Calculated properties

Compound, Symmetry, System, Method, Result
ordered Hf0.5Zr0.5O2, "Pc, #7", "yttrium replacing hafnium neighboring carbon replacing oxygen, C1-symmetry defect of charge +1 at a 3-fold coordinated oxygen site, polar orthorhombic structure with alternating (001) layers of hafnium and zirconium", RPBE at r2SCAN's lattice, ⟨d(C–O)⟩ over 2 O neighbors of the defect C 1.507 Å
m-zirconia, -, "carbon replacing oxygen neighboring aluminum replacing zirconium, C1-symmetric defect at the 3-fold O site, q = +1", PBEsol at r2SCAN's lattice, ⟨d(C–O)⟩ over 2 O neighbors of the defect C 1.445 Å; ⟨d(Al–O)⟩ over 2 O neighbors of the defect Al 1.880 Å